Simulation summary

formula  case  method  remark  result
one antimony atom incorporated substitutionally on the tantalum sublattice 0.6 Å beneath the epsilon-TaN(10-11) surface terminated by nitrogen  optimized geometry has Sb off its nominal site  rev-vdW-DF2  this method missed its lab check on pure metals; metastable, as a structure with a displaced host atom lies lower  substitutional impurity formation energy (μ_Sb set by gaseous SbH3 minus 3/2 H2, μ_Ta by bulk solid Ta) 0.12 eV
H in place of one Si atom 4.2 Å below the Ru/Si-terminated CsCl-type RuSi(110) surface  H sits at the side of the vacancy, whose formation is included  r2SCAN+rVV10 on rescaled rev-vdW-DF2 geometries  the same calculation in rev-vdW-DF2 missed its lab check on pure metals  H-for-Si substitution energy vs. ½ H2(g) and bulk Si 1.82 eV
Ga at one N site 4.3 Å deep in the TiN(100) slab  -  RPBE on rescaled rev-vdW-DF2 geometries  the same calculation in rev-vdW-DF2 missed its lab check on pure metals  ΔE_sub, N replaced by Ga, references gaseous GaH3 − 3/2 H2 (for Ga) and gaseous NH3 − 3/2 H2 (for N) 4.86 eV
Rh in place of one Ta atom 1.3 Å below the Al-terminated Al3Ta(110) surface  -  BEEF-vdW on rescaled rev-vdW-DF2 geometries  the same calculation in rev-vdW-DF2 missed its lab check on pure metals  energy to replace one tantalum atom with rhodium using the elemental solids as reservoirs -0.30 eV; energy of segregation from the corresponding site 4.0 Å deep to this site (negative if favorable) 0.15 eV
Ta_Ti in C49-TiSi2(021) (Si termination, site depth 4.5 Å)  lattice constants in the order a < c < b  BEEF-vdW on rescaled rev-vdW-DF2 geometries  the same calculation in rev-vdW-DF2 missed its lab check on pure metals; the real surface would probably be partly covered by its own adatoms  energy to replace one titanium atom with tantalum using the elemental solids as reservoirs 0.55 eV
Hf in place of one Si atom 5.0 Å below the Si/Ti-terminated TiSi(210) surface  axes b < c < a  RPBE on rescaled rev-vdW-DF2 geometries  the same calculation in rev-vdW-DF2 missed its lab check on pure metals  energy to replace one silicon atom with hafnium using the elemental solids as reservoirs 3.44 eV
Mg at an Ru site in a-Ru50Ti50  averaged over the different sites  RPBE on r2SCAN geometries  not checked against measurements; a learned potential made the glass  substitutional formation energy referenced to bulk Mg and bulk Ru 0.92 eV
substitutional H at a top-layer Si site of the Si-terminated IrSi(011) surface  b<a<c, H to one side of the vacancy, vacancy creation included  r2SCAN+rVV10 on rescaled rev-vdW-DF2 geometries  the same calculation in rev-vdW-DF2 missed its lab check on pure metals  H-for-Si substitution energy vs. ½ H2(g) and bulk Si 1.71 eV